Computed values

compound & space group & system & theory & remark & surface energy [J/m2] \\
\hline
Ba1 Ca1 Zn1 & P4/nmm, tetragonal & (100) slab, film 9.6 angstroms in thickness & PBEsol & - & 0.6 \\
LaAu2GaSi & P4/nmm & (100) surface, 10.8 Å film & HSE06 & doubtful: it includes the strain energy of another functional's geometry & 1.2 \\
Ca2ZnO3 & Cmc21 & (100) surface, 11.2 Å film & SevenNet-l3i5+D3(BJ) (machine-learned potential) & - & 1.0 \\
Pd6BBi2 & Fm-3m & (111) surface, 9.6 Å film & vdW-DF & doubtful: it includes the strain energy of another functional's geometry & 0.7 \\
Ba2TeH2 & I4/mmm & (100) surface, 13.0 Å film & vdW-DF3-opt2 & doubtful: it includes the strain energy of another functional's geometry & 0.9 \\
Mg1 Ni1 & P63/mmc, hexagonal & (10-10) slab, film 4.3 angstroms in thickness & r2SCAN+rVV10 & doubtful: it includes the strain energy of another functional's geometry & 1.7 \\
CrZrTaC3 & Imm2 & (010) surface, 4.5 Å film & r2SCAN+rVV10 & - & 1.9 \\
Fe1 Ge1 Y1 & I4/mmm, tetragonal & (100) slab, film 8.0 angstroms in thickness & r2SCAN & doubtful: it includes the strain energy of another functional's geometry & 1.5 \\
Fe1 Ga1 Hf4 & P4/mcc, tetragonal & (101) slab, film 8.3 angstroms in thickness & HSE06 & doubtful: it includes the strain energy of another functional's geometry & 2.0 \\
Cu1 Nb1 O3 & P-1, triclinic & (010) slab, film 18.0 angstroms in thickness & r2SCAN+D3(BJ)-ATM & - & 0.9 \\
Bi4 Sc5 Te1 & I4/m, tetragonal & (110) slab, film 13.2 angstroms in thickness & HSE06 & doubtful: it includes the strain energy of another functional's geometry & 0.8 \\
Ca2PtAu & Amm2 & (010) surface, 7.8 Å film & HSE12s & doubtful: it includes the strain energy of another functional's geometry & 0.9 \\
Au1 Cu3 In1 & Imma, orthorhombic & (001) slab, film 6.4 angstroms in thickness & PBEsol & - & 1.3 \\
Pd2 Pt4 V1 & C2/m, monoclinic & (110) slab, film 7.0 angstroms in thickness & rev-vdW-DF2 & doubtful: it includes the strain energy of another functional's geometry & 2.2 \\
Bi1 Cu1 Sr1 & P-6m2, hexagonal & (11-20) slab, film 9.1 angstroms in thickness & HSE06 & doubtful: it includes the strain energy of another functional's geometry & 0.7 \\
Ge2 Mn2 Zr1 & I4/mmm, tetragonal & (100) slab, film 5.6 angstroms in thickness & PBEsol & - & 2.3 \\